DFT results

We ran r2SCAN on rhombohedral Li4SnSb2 [R-3m] and found that its barycentre of the filled part of the Sb 5p band referenced to the valence band edge E_v is -1.97 eV.
When orthorhombic YAu2Zn [Pnma] is calculated with r2SCAN, the DOS(E_F) is 0.55 per eV per atom.
When monoclinic Zn5Ga2Al4 [C2/m] is calculated with r2SCAN, the bulk modulus K is 66 GPa.
When trigonal Cs3BrCl2 [P-3m1] is calculated with r²SCAN+rVV10, the average Cs Bader charge is 0.85 e, the average Br Bader charge is -0.83 e and the average Cl Bader charge is -0.86 e.
When La4Pd2In5 [P2/m] is calculated with r2SCAN, the formation energy is -0.70 eV atom⁻¹.
We ran r2SCAN on monoclinic Ca3RhIn2 [C2/c] and found that its width of the hyperbolic region is 0.00 eV and its absorptive part ε_2 of the interband dielectric function averaged from 800 to 2500 nm is 28.
We ran GW (G0W0@r²SCAN) on rhombohedral K4BeP2 [R-3m] and found that its calculated E_g is 2.49 eV.
When tetragonal Ru2ZrAl [P4/mmm] is calculated with r2SCAN, the volume is 15.3 Å^3/atom.